Formula; Symmetry; Functional; Remark; Result
Cs3I2Cl; P-3m1; r²SCAN+rVV10; -; total magnetic moment per atom 0.00 μ_B/atom
intermetallic PdPtCu(102) surface; I4mm, no. 107; r2SCAN; -; surface energy γ 1.76 J/m2
BaMg2Sb2 (barium magnesium antimonide); Pnma, no. 62; HSE06; -; calculated VBM–CBM gap 1.30 eV
CdI2-type VI2; P-3m1; r²SCAN+rVV10; -; exfoliation energy 13.6 meV/Å^2
lead chloride iodide; P4/nmm, no. 129; r²SCAN+rVV10; -; "mass per unit volume 6.74 g cm⁻³; formation energy with respect to competing phases 15 meV/atom; crystal binding energy relative to isolated atoms 3.05 eV/atom"
thorium nitride fluoride; P4/nmm, no. 129; r²SCAN+D4; -; heat of formation -3.05 eV/atom
cubic antiperovskite Sr3AsN; -; r²SCAN+rVV10; -; heat of formation -1.11 eV/atom
Sc3CaCO3; P4/mmm, no. 123; r2SCAN; -; V/N 12.1 Å³/atom
intermetallic LaIrGa(101) surface; Pnma, no. 62; PET-MAD, on structures that it relaxed and DFT didn't; on (101), nearest to Ir; "activation energy for dissociative chemisorption of N2(g) (ML potential energies and geometries) 0.37 eV; activation energy for N2* dissociation (ML potential energies and geometries) 1.09 eV; transition-state energy ETS for dissociative adsorption of N2 (ML force field for both relaxation and energies) 0.37 eV; MLIP energy of adjacent coadsorbed N2 fragments (MLIP-relaxed structures) -0.15 eV"
HfO2: polar orthorhombic HfO2 with 1 Al, 1 La and 1 O added, and 2 Hf removed, in charge state −2, structure 048ead; -; PBEsol; -; energy difference ΔE with respect to the starting configuration -0.17 eV
strontium uranate; Pbcm, no. 57; r²SCAN+rVV10; -; V/N 14.7 Å³/atom
Si: the Si(001) surface with 3 O and 2 Si added, structure e4b4a0; -; r2SCAN; -; energy difference ΔE with respect to the starting configuration -0.55 eV